Computed values

crystal, symmetry, system, theory, remark, vacancy-induced change in total magnetic moment [μ_B]
LaPtAu, Pmma, neutral Pt vacancy, r2SCAN, -, 0.00
perovskite SrCrO₃, -, neutral vacancy on the O sublattice, r2SCAN, -, 1.01
triclinic Sr₇LaMnNb₁₅O₄₈, "P1, triclinic", neutral vacancy on the O sublattice, r2SCAN, -, 2
orthorhombic CaRh₂B₂, "Fddd, orthorhombic", neutral vacancy on the Ca sublattice, r2SCAN, -, 0.00
triclinic K₁₆Cd₈Te₁₅, "P1, triclinic", neutral vacancy on the Cd sublattice, r2SCAN+rVV10, -, 0.00
cubic HfNb₃C₃, "I4₁32, cubic", neutral vacancy on the C sublattice, r2SCAN, -, 0.00
orthorhombic PbBe₃O₄, "Ama2, orthorhombic", neutral vacancy on the O sublattice, r2SCAN, -, 0.00
monoclinic LiNbO₂, "Cm, monoclinic", neutral vacancy on the Nb sublattice, r2SCAN, -, 1
orthorhombic Ru₂AlB₂, "Cmmm, orthorhombic", neutral vacancy on the Al sublattice, r2SCAN, -, 0.00
trigonal La₄Pt₆O₁₉, "P3̄m1, trigonal", neutral vacancy on the O sublattice, r2SCAN, -, -0.29
Er2OsPd, Fm-3m, neutral Os vacancy, r2SCAN, 4f moments left out, 0.00
monoclinic Ca₂PbSnSi₂O₁₀, "P2₁, monoclinic", neutral vacancy on the O sublattice, r2SCAN, -, 0.00
monoclinic Sm₄RhSn₄, "C2/m, monoclinic", neutral vacancy on the Sn sublattice, PBEsol, 4f moments left out, 0.00
CoMn3MoN5, Cmc21, neutral N vacancy, r2SCAN, -, 0.48
triclinic Zn₄GaAl₅Se₁₂, "P1, triclinic", neutral vacancy on the Zn sublattice, r2SCAN+rVV10, -, 0.00
trigonal ZrMo₇N₈, "P3m1, trigonal", neutral vacancy on the N sublattice, r2SCAN, -, 0.00
triclinic LiMg₄AlV₄O₁₀, "P1̄, triclinic", neutral vacancy on the vanadium sublattice, r2SCAN+U, -, 1
rhombohedral Li₂Mg₂GeTe, "R3̄m, rhombohedral", neutral vacancy on the Te sublattice, r2SCAN+rVV10, -, 0.00
orthorhombic Cs₂AgBr₃, "Pnma, orthorhombic", neutral vacancy on the Br sublattice, r2SCAN+rVV10, -, 1
NaLi2Tl3Cu2In2S10, C2, neutral Cu vacancy, r2SCAN, -, 0.00
trigonal Ba₂PdI₂, "P3̄m1, trigonal", neutral vacancy on the I sublattice, r2SCAN+rVV10, -, 1
InTi4N5, C2/m, neutral In vacancy, r2SCAN, -, 0.00
tetragonal AgIn₃As₂Te₂, "P4̄m2, tetragonal", neutral vacancy on the Te sublattice, r2SCAN+rVV10, -, 0.00
cubic Sc₂CuAu, "Fm3̄m, cubic", neutral vacancy on the Au sublattice, r2SCAN, -, 0.00